DFT results

Crystal  Space group  Theory  Computed smallest direct gap [eV]
CaV2PdO8  P-3, #147  HISS  4.257